At the r2SCAN+rVV10 level, a surface Ti atom (bonded to 8 Si, and to F of the adsorbate; 0.1 Å above the adsorbate-free surface's top heavy atom) beside reacted WF6 (split into F4W (on Si and Ti), F (on Si and Ti) and F (on Ti)) on pristine (001) facet of C54-type TiSi$_{2}$ (at a coverage of 0.64/nm²) (remark: the thin slab distorts; the surface is metastable, as it has a lower form; other products may be lower) shows a length of the shortest titanium–silicon bond of 2.60 Å, a longest Ti–Si bond of 2.87 Å and a length of the Ti-F bond to the adsorbed species of 2.04 Å.

According to DFT-r2SCAN, polar orthorhombic (Pca21) HfO2 ((011) film at -1% biaxial strain) (remark: not checked against measurements) has an a lattice parameter of 5.194 Å, a b of 5.030 Å and a cell parameter c of 5.052 Å.